Calculated properties

[DFT-PBE] Mg2Hf3Ta2O13 in P1: D_calc = 8.56 g cm⁻³, E_compound − E_competing phases = 72 meV/atom, cohesive energy E_c = 7.00 eV atom⁻¹
[DFT-r2SCAN] orthorhombic Ag1 Hg1 I1 S1 in Pmc21, No. 26: D_calc = 6.43 g cm⁻³, E_compound − E_competing phases = -6 meV/atom, cohesive energy E_c = 2.18 eV atom⁻¹; vs experimental value: Ag1 Hg1 I1 S1 (high-temperature orthorhombic): density 6.7 g/cm³ (X-ray density)